gas-phase protolysis Cu(acac)2 + HN(CH3)2 → Cu(N(CH3)2)(acac) + Hacac, Hacac: acetylacetone (enol), acac: acetylacetonate | ωB97X-D3(BJ) | ΔS of reaction at 1 bar and 298 K 30.0 J/(mol K) | vibrational zero-point term in Δ_rH -4.6 kJ/mol
homogeneous gas-phase protolytic reaction between Sc(NH2)Br2 and NH3 producing Sc(NH2)2Br and HBr | ωB97X-D3(BJ) | ΔS of reaction at 1 bar and 298 K 1.8 J/(mol K) | vibrational zero-point term in Δ_rH -12.8 kJ/mol